| Formula | Symmetry | Case | Theory | Remark | Result |
|---|---|---|---|---|---|
| monoclinic V6C5 | C2/m, No. 12 | neutral Va_C (site 1 of 3), 33-atom simulation cell | LDA | - | density of states within about 0.4 eV of the Fermi level 0.517 states/eV per atom |
| PdCuAsO | P4/nmm, No. 129 | - | vdW-DF3-opt1 | - | density of states within about 0.2 eV of the Fermi level 0.534 states/eV per atom |
| Sc5PtNi4(101) surface | P4/mmm, No. 123 | 9.3 Å thick film | HISS | - | work function 3.70 eV |
| In5N2AsSb2 | Cm, No. 8 | - | r²SCAN | - | lattice constant a 13.78 Å; lattice constant b 4.049 Å; lattice constant c 10.18 Å; density 6.229 g/cm³; mean distance to the nearest neighbour 2.357 Å; β of the conventional cell 120.2 ° |
| orthorhombic CaZrO3 | Pnma | Ta substituting for Ca, 1 in 8 | r²SCAN+rVV10 | - | net spin moment of the cell 1 μB; largest spin moment on one atom 0.361 μB |
| Sc4RhAu2Ag | R-3m, No. 166 | - | GGA-PBEsol | without LO-TO splitting | highest zone-center phonon frequency 237 cm⁻¹ |
| Sr3Ta2O8 | R-3m, No. 166 | neutral Vac_Sr (4-fold site), 52-atom simulation cell, with respect to the elemental phases | r²SCAN+rVV10 | doubtful: the cell's symmetry or starting geometry may have kept it from a lower structure | formation energy 10.17 eV |
| LaNi4Ge2 | I4/mcm | (101) surface, 5.2 Å film | HSE | - | work function 3.53 eV |
| Ta2RuFe3(10-10) surface | P63/mmc, No. 194 | 8.2 Å thick film | HSE12 | - | net magnetic moment 1.39 μB per atom |
| Sn3Cu2Ag | R-3c, No. 167 | - | HSE | - | formation energy 0.05 eV per atom |
| Lu2C3N6 | R-3c | Ca substituting for Lu, 1 in 8 | r²SCAN | - | net spin moment of the cell 1 μB; largest spin moment on one atom 0.043 μB |
| La4HfZrRu2As4O4 | I-42m, No. 121 | - | TM | - | formation energy -2.08 eV per atom |